- molybdenum mononitride [P6_3/mmc, #194]: DFT-r2SCAN length of lattice vector a 2.850 Å, cell parameter along the c axis 11.41 Å
- ordered Ga0.125Al0.875Sb0.875As0.125 [Pmm2, #25]: DFT-HSE06 energy of mixing ΔE_mix (reference states: GaAl7As8 and GaAl7Sb8, both in space group Pmm2) 20.65 meV/atom
- MnFeNiGa [F-43m], (110) surface, 4.0 Å film: PBEsol+SOC magnetization M 1.60 Bohr magnetons per atom
- Fe4Co(001) [Fmmm, #69], 9.9 Å film: DFT-r2SCAN (remark: doubtful: two programs disagree under PBEsol) density of states N(E) averaged over approximately E_F ± 0.2 eV 0.685 states/eV per atom, spin polarization around the Fermi energy -60.73 %
- SrBeSbH [P3m1, #156], neutral beryllium interstitial (Be_i), 72-atom cell: mTASK calculated widest gap in the density of states around E_F 1.725 eV, calculated electronic gap between occupied and empty levels 0.000 eV
- Zr3Pd2In(110) [P4/mmm, #123], 6.6 Å film: DFT-r2SCAN density of states N(E) averaged over approximately E_F ± 0.2 eV 0.894 states/eV per atom
- Ir4PtAl5 [P4/mmm, #123]: DFT-PBEsol density of states N(E) averaged over approximately E_F ± 0.2 eV 0.195 states/eV per atom, VRH shear modulus G 100.5 GPa, E_Hill 263.8 GPa, second-order elastic constant C11 409.2 GPa, second-order elastic constant C12 120.8 GPa, second-order elastic constant C13 198.7 GPa
- ZrRuSb [F-43m]: DFT-HSE06 density of states N(E) averaged over approximately E_F ± 0.4 eV 0.954 states/eV per atom
- HfPtPd2 [Cmcm], (001) surface, 6.9 Å film: HSE12s calculated electronic band gap 0.00 eV
- RhAsP [P2_1, #4]: PET-OMat-S+D3(BJ) (machine-learned potential) atomic volume 16.0 Å³/atom
- Ba2MgSbO6 [Fm-3m, #225], bismuth substitutional on antimony (Bi_Sb), 1 in 4: DFT-PBEsol density of states N(E) averaged over approximately E_F ± 0.4 eV 0.655 states/eV per atom
- Ga2NP(010) [Cm, #8], 5.3 Å film: DFT (LDA) (remark: doubtful: it includes the strain energy of another functional's geometry) surface energy γ 1.11 J/m²
- TaPdTe2 [P2_1/c, #14]: rVV10 incompressibility 43 GPa
- YAlGeO5 [Pbam, #55], zinc substitutional on aluminum (Zn_Al), 1 in 4: r2SCAN+D3(BJ) energy of substitution 6.48 eV
- Mn3Fe8Si5 [Pm-3m, #221], neutral vacant silicon site (Va_Si) (site 2 of 3), 32-atom cell: optPBE-vdW density of states N(E) averaged over approximately E_F ± 0.4 eV 0.711 states/eV per atom, spin polarization around the Fermi energy 69.32 %, total spin moment per cell 14.01 Bohr magnetons, highest spin magnetic moment among all atomic sites 2.308 Bohr magnetons
- Ag2In [Pnma, #62]: r2SCAN+D4 density of states N(E) averaged over approximately E_F ± 0.4 eV 0.269 states/eV per atom
- Ba2LuBiO6 [C2/m, #12], neutral vacant oxygen site (Va_O) (4-fold site), 30-atom cell, from the pure elements: optPBE-vdW (remark: doubtful: it includes the strain energy of another functional's geometry) defect formation enthalpy ΔH_f 2.77 eV
- Pd3Ag2Sn(010) [Cmmm, #65], 6.1 Å film: DFT-PBEsol work function Φ 4.58 eV
- Ga3Al2BAs6 [Cm, #8]: SOGGA11 formation energy per atom -0.25 eV per atom
- LaTaN2O [Fmm2], C substituting for N (4-fold site), 1 in 12: DFT-HSE06 (remark: doubtful: it includes the strain energy of another functional's geometry) energy of substitution 4.00 eV
- KRhSe2(11-20) [R3m, #160], 7.7 Å film: DFT-r2SCAN average distance from each atom to its closest neighbor 2.609 Å, film thickness (nucleus to nucleus) 6.775 Å, min. internuclear distance 2.369 Å
- Zn2ZrTi3O10 [Cm]: BLYP hole effective mass (harmonic mean over directions) 2.977 m_0
- MgSc2Co [P4/mmm, #123]: WC (remark: doubtful) average Fermi velocity 3.482 10⁵ m/s
- La2O [P4/mmm, #123], neutral vacant lanthanum site (Va_La) (14-fold site), 24-atom cell: r2SCAN+rVV10 density of states N(E) averaged over approximately E_F ± 0.4 eV 0.863 states/eV per atom
- tetracalcium trialuminate [I-43m, #217], silver substitutional on calcium (Ag_Ca), 1 in 8: DFT-r2SCAN energy of substitution 7.58 eV
- TaPdZn2(110) [P4/mmm, #123], 10.1 Å film: DFT-r2SCAN density of states N(E) averaged over approximately E_F ± 0.2 eV 0.569 states/eV per atom
- Cs3CoCl5 [I4/mcm, #140]: PBEsol+DMFT maximum dynamically screened moment of a d shell in the paramagnetic state 2.881 Bohr magnetons, largest instantaneous d-electron local moment 2.902 Bohr magnetons
- Ca2Pd2Ga [C2/c], (010) surface, 5.6 Å film: DFT-PBEsol calculated electronic band gap 0.00 eV
- Mn2Ga2Se5 [P-3m1]: DFT-r2SCAN (remark: not the ground state; doubtful: it includes the strain energy of another functional's geometry) formation energy per atom -0.79 eV per atom
- TaSn3S4Se4 [Pm, #6], sheet, 3 layers: HISS (remark: doubtful) density of states N(E) averaged over approximately E_F ± 0.2 eV 0.176 states/eV per atom
- Y3Pd2(100) [P4/mbm, #127], 3.8 Å film: DFT-HSE06 density of states N(E) averaged over approximately E_F ± 0.2 eV 0.871 states/eV per atom
- Sc4Pt2CuZn, (11-20) film, about 9 Å thick ({110} on the underlying cubic axes), with Au for the outermost Cu: HSE12s calculated electronic band gap 0.00 eV